surface step WO2Cl2* + H* ⟶ WO2Cl* + HCl* on tetragonal WSi2(112) terminated by Si / rev-vdW-DF2 / stretched W-Cl bond length in the TS geometry (bond breaking): 2.68 Å / length of the forming Cl-H bond in the transition state: 1.46 Å / magnitude of the imaginary frequency at the transition state in the rigid-slab approximation: 191 1/cm / q_Bader(ads) at the TS: -1.63 e / E_ZPE(TS) − E_ZPE(IS): -0.09 eV